Calculated properties

According to r2SCAN+rVV10, Nd2CoSb4 (P-4m2, tetragonal) has a bulk elastic modulus of 70 GPa.